HSE06 run on cubic diamond (carbon), cobalt at a substitutional site (CoC), charge -2, spin 3/2, about Td symmetry, nucleus: C with 4 C at 1.52 to 1.54 Å, 5.06 Å from the atom with the most spin, mean of 12 alike finished: ¹³C isotropic hyperfine parameter a_iso = 0.74 MHz, ¹³C anisotropic hyperfine parameter b (A∥ = a + 2b) = 0.23 MHz, spin density integrated over the atom's Voronoi cell = 0.003 electrons, p-projected spin magnetization within the atom's PAW sphere = 0.002 electrons
rev-vdW-DF2//r2SCAN+rVV10 run on Ge(100)-(2×1), with one Br on each dimer atom, etch step H(g) → H (on the site's neighbour Ge), with the surface's Ge-Ge parted (the first reaction of H• near the Ge-Ge back bond of (*Ge)2(*GeBr)GeBr), 1.28 nm² cell (remark: not checked against measurements) finished: energy of adsorption before reaction (negative = favourable) = -0.10 eV, ΔE (separated reactants → product) = -1.22 eV
HSE06 on r2SCAN geometries run on a-InGaZnO (In:Ga:Zn = 3:2:1), O atom (bonded to 1 In and 2 Ga; 3.55 Å from the defect) at interstitial H (charge +1; as a hydroxyl; nearest metals Ga at 2.2 Å, Ga at 2.4 Å, Zn at 2.5 Å, In at 3.0 Å and In at 3.0 Å) (remark: such values missed their lab check; a learned potential made the glass) finished: ¹⁷O C_Q = 6.05 MHz
LDA on PBEsol geometries run on copper dialuminide (#140), fluorine atoms inserted at random interstitial positions, c = 6.2/100 per lattice site finished: Fermi-level DOS per atom = 0.32 states/(eV atom)
G0W0@ωB97X-D3(BJ)//ωB97X-D3(BJ) run on gaseous CCl2I, name: dichloroiodomethyl radical (remark: not checked against measurements) finished: EB of occupied level 7 (numbered from the HOMO, degenerate levels grouped) = 14.0 eV, EB of occupied level 8 (numbered from the HOMO, degenerate levels grouped) = 15.0 eV, EB of occupied level 9 (numbered from the HOMO, degenerate levels grouped) = 15.4 eV, EB of occupied level 10 (numbered from the HOMO, degenerate levels grouped) = 16.1 eV, EB of occupied level 11 (numbered from the HOMO, degenerate levels grouped) = 18.9 eV, EB of occupied level 12 (numbered from the HOMO, degenerate levels grouped) = 19.5 eV
RPBE//r2SCAN+rVV10 run on wurtzite ZnO(10-10) with a hydroxylated surface: terminal OH 3.0 nm⁻², bridging OH 3.0 nm⁻², H2O 3.0 nm⁻², reaction O-H* + Sn(NMe2)4 → O-Sn(NMe2)3* + HNMe2 (first ligand exchange), 1.34 nm² slab cell (remark: not checked against measurements) finished: ΔE_ads before reaction (negative if bound) = 1.11 eV, energy change on going from the separated reactants to the separated products = 0.26 eV, energy of reaction from isolated reactants to isolated products, at the best site identified = 0.25 eV, reaction energy from separated reactants to adsorbed products, before desorption = 0.93 eV, desorption energy of the volatile product = -0.68 eV
LC-ωPBE-D3(BJ)/SMD//B3LYP-D4 run on the aqueous cleavage of the Si-O bond of Si(CH3)(OH)2-OSi(OH)3 (a cluster model of a low-k organosilicate) by HF2⁻ with NH4⁺, 3 further explicit waters, etchant at 1 mol/L, its parts already together, an alternative to the lowest path found, associative path (remark: this method missed its lab check) finished: Gibbs free energy barrier at 25 °C (largest rise from the reactants or any preceding minimum) = 60.6 kJ/mol
rev-vdW-DF2 run on hydroxylated (-111) surface of monoclinic HfO2 with 2.3 terminal OH/nm² and 2.3 bridging OH/nm², band of the bend of OH bonded to two Hf (the higher in wavenumber of 2 such; 2 modes per cell) at the reacting site before the step O-H* + Si(nPr)Cl3 → O-Si(nPr)Cl2* + HCl, lateral cell size 1.3 nm² (remark: such values missed their lab check in r2SCAN+rVV10) finished: intensity-weighted harmonic frequency ΣI_iω_i/ΣI_i = 1075 1/cm
rev-vdW-DF2 run on AlI3 adsorbed on Al-terminated γ-TiAl(110) precovered with 4.4 N(CH3)2 per nm², simulation cell of 1.37 nm² in the surface plane (remark: the surface itself rearranges; the layer rearranges into a higher form than its reference, and a lower one may exist) finished: nearest-neighbour I_ads–Al_surf distance = 3.05 angstrom, max. Al-I bond length (adsorbate) = 2.58 angstrom
ωB97X-D3(BJ) run on the product complex of the gas-phase protolysis NbHF4 + H2 → NbH2F3 + HF, singlet finished: entropy relative to the separated reactants at 298 K and 1 bar = -90.5 J/(mol K), net Hirshfeld charge on the first reactant moiety = -0.12 e
r2SCAN+rVV10 run on clean Si(001)-(2×1) modelled with a four-dimer supercell, neutral Pb atom on Si's site, 1.18 nm² slab cell (remark: this method missed its lab check) finished: segregation energy to the 6th atomic layer from the 9th (negative = energetically favored) = -0.03 eV
r2SCAN on PBEsol geometries run on TiSi2 (Fddd), randomly placed Ir atoms on Ti sites, 2.9 per 100 lattice sites, or 9% of the Ti sites finished: Fermi-level DOS per atom = 0.31 states/(eV atom)
r²SCAN run on interstitial C at the coincidence interface of Al-terminated θ-CuAl2(001) with N-terminated WC-type TaN(0001), one solute atom per 1.08 nm², matched at 3:15 surface cells, rotated by 15°, TaN strained by 0.1% and -3.7% (remark: this method missed its lab check; an idealized interface, with no sites tried inside the TaN; the fracture surfaces are metastable; the conductor would break within itself first) finished: change in Griffith work of interfacial separation per solute atom (Rice-Wang, negative if embrittling), solute on the TaN fracture surface = 0.20 eV, ΔW_sep/A, solute on the TaN fracture surface = 0.03 J/m2
HSE06 run on ferroelectric lithium metatantalate, iron interstitial defect (Fe_i) (remark: the guest may have taken a host atom's site) finished: nearest-neighbor Fe-O distance (charge state +5) = 1.83 angstrom, nearest-neighbor Fe-O distance (charge state +3) = 1.95 angstrom, nearest-neighbor Fe-O distance (charge state +2) = 2.06 angstrom, nearest-neighbor Fe-O distance (charge state +1) = 2.07 angstrom
ωB97M-V/SMD//B3LYP-D4 run on first transition state in the aqueous cleavage of the B-O bond of B(OH)2-OSi(OH)3 (a cluster model of borosilicate glass) by OH⁻, no further explicit waters, etchant at 1 mol/L, associative path; at this point: B-O forms and H transfer finished: WBI(B–O_leaving) = 0.90, IAO-derived charge of the boron center = 0.92 e, partial charge on the leaving oxygen from intrinsic atomic orbital analysis = -0.91 e, WBI of the forming B–O bond = 0.31
LAK on r2SCAN geometries run on amorphous Ga-Zn oxide (Ga:Zn = 2:1), H atom (neighbours Ga at 1.60 Å (which has 3 O), Zn at 1.82 Å (4 O); nearest O at 2.62 and 2.63 Å) at an O vacancy holding two H (charge 0; as two H on metals; the missing O was bonded to 2 Ga and 1 Zn; nearest metals Ga at 1.7 Å, Ga at 1.9 Å, Zn at 2.0 Å, Zn at 3.0 Å and Ga at 3.1 Å) (remark: such values missed their lab check, which had only other elements; a learned potential made the glass) finished: ²H quadrupole coupling constant C_Q = 0.077 MHz, quadrupole asymmetry parameter η = 0.30
HISS run on near-interface arsenic vacancy in the Al2O3/Ga-terminated GaAs(001) stack, 7.6 Å into the GaAs from interface 1, the upper cation-terminated (001) face of GaAs against Al2O3, site bonded to 4 Ga (remark: one site in one model; the same calculation in HSE06 missed its lab check) finished: Hubbard U of the defect level, U_eff, with q = +2 as the middle charge state = -0.25 eV, Hubbard U of the defect level, U_eff, with q = +1 as the middle charge state = 1.04 eV, Hubbard U of the defect level, U_eff, with q = 0 as the middle charge state = -0.06 eV
TASK run on O interstitial near the amorphous HfO2/amorphous SiO2 interface, on the a-HfO2 side, 3.4 Å from interface 2, bonds: 2 O at charge +2, 4 Hf at charge -2 (remark: one site in one model; one charge is only metastable; the glass itself may hold the carrier; its depth differs with its charge; the same calculation in HSE06 missed its lab check) finished: (+1/0) charge transition level above the a-HfO2 VBM = -0.59 eV
RPBE run on diffusion of the pair of substitutional P and a vacancy on Si sites along the (112)[1-10] symmetric tilt grain boundary in C11b WSi2 (remark: not checked against measurements) finished: migration barrier along [1-10] = 2.30 eV, migration barrier along [11-1] = 2.56 eV, excess migration barrier over bulk for the easiest direction = 1.41 eV, migration barrier in the easiest direction minus the bulk's, plus the segregation energy = -0.39 eV
HSE06-D3(BJ)//r2SCAN+rVV10 run on amorphous Si3N4 with 4.3 NH2 and 4.3 NH per nm², reaction NH2* + H2O2 → OOH* + NH3 (surface group's replacement), periodic cell with a 1.16 nm² cross section (remark: not checked against measurements; its edge-sharing tetrahedra may be unusually reactive; one patch of a glass that a learned potential made) finished: Ea (largest rise from a local minimum to a saddle point) = 1.27 eV, transition state energy ETS referenced to the non-interacting reactants = 0.29 eV, reverse energy barrier, maximum climb from a local minimum to a saddle point = 0.97 eV
r²SCAN run on amorphous InGaZnO4 of low density (5.24 g/cm³), hydroxyl's O at interstitial H (charge +1) (remark: such values missed their lab check; a learned potential made the glass; some sites aren't minima in HSE06; some sites include a lasting rearrangement of the glass) finished: mean magnitude of the ¹⁷O quadrupolar coupling constant C_Q over 36 sites = 6.32 MHz, ¹⁷O NMR quadrupolar coupling magnitude abs(C_Q), lowest of 36 sites = 4.84 MHz, ¹⁷O NMR quadrupolar coupling magnitude abs(C_Q), highest of 36 sites = 7.56 MHz, standard deviation (1σ) of the magnitude of the ¹⁷O quadrupolar coupling constant C_Q over 36 sites = 0.72 MHz
optB88-vdW//rev-vdW-DF2 run on SiH3 adsorbed on Mo(110) precovered with 2.3 acac per nm², 1.75 nm² cell, acac: acetylacetonate (remark: the same calculation in rev-vdW-DF2 missed its lab check on clean surfaces; the layer has a lower arrangement that the search missed; the clean surface's cell may differ in width) finished: ΔE_ads relative to the clean surface (positive = weaker adsorption) = 0.29 eV
ωB97M-V//ωB97X-D3(BJ) run on gaseous PtCl2(cod), name: dichloro(1,5-cyclooctadiene)platinum (remark: not checked against measurements) finished: IE_v = 9.01 eV, adiabatic ionisation energy = 8.85 eV, EA (vertical) = 0.38 eV, adiabatic electron affinity EA_ad = 1.22 eV, VDE of the anion = 1.98 eV
r²SCAN run on a-InGaZnO (In:Ga:Zn = 2:1:3), Ga atom (bonded to 4 O; 2.48 Å from the defect) at interstitial H (charge -1; as H on metal; nearest metals Zn at 1.6 Å, Zn at 1.7 Å, Ga at 2.5 Å, Zn at 2.5 Å and Ga at 3.0 Å) (remark: such values missed their lab check; a learned potential made the glass; usually not the lowest form at this charge) finished: ⁷¹Ga quadrupolar coupling constant C_Q = 15.9 MHz, quadrupole asymmetry parameter η = 0.55